ordered WTe1.5S0.5 (#8), 2D form, 2 layers by rev-vdW-DF2 (remark: doubtful) → ionization potential 4.98 eV
CsVF4 (#189) by PET-OMat-S (machine-learned potential) → elastic constant C44 9.95 GPa, Poisson's ratio (Hill average) 0.267, longitudinal speed of sound in a polycrystal 3.540 km/s, transverse speed of sound in a polycrystal 1.996 km/s, elastic Debye temperature 248.0 K
ScHfCu2 (#123) by rev-vdW-DF2 → volume 16.9 Å³ per atom
BaCa5 (#12) by r2SCAN → volume 46.4 Å³ per atom
TiTaGe2Si2 (100) (#5), 6.4 Å film by PBEsol → work function 4.37 eV
ScTaO4 (scandium orthotantalate) (#2) by PBEsol → volume 10.8 Å³ per atom
AlBNP (Cm), (010) surface, 4.6 Å film by PBEsol → surface energy 1.06 J/m²
WMoGeSi3 (010) (#38), 4.6 Å film by PBE → work function 4.44 eV
CsRbGe2Cl6 (#6) by PBE (remark: doubtful: it includes the strain energy of another functional's geometry) → energy of mixing from RbGeCl3 and CsGeCl3 in the P21/m structure 1.787 meV/atom
Mg4I3Br5, S substituting for I (site 2 of 3) in a sheet, 11.1% S by LDA → height between the outermost atoms 3.579 Å, mean distance from the doped site to its 3 nearest neighbours 2.448 Å, change in area per atom -0.414 %
Zr4SiN3 (#10) by revTPSS → density of states within about 0.4 eV of the Fermi level 0.409 states/eV per atom
AgCd, thin (11-20)-oriented layer, about 8 Å thick, with Zn for the outermost Ag by PBEsol → mean distance to the nearest neighbour 2.734 Å, height between the outermost atoms 6.080 Å, distance from a replaced site to the nearest atom of the rest of the film 2.658 Å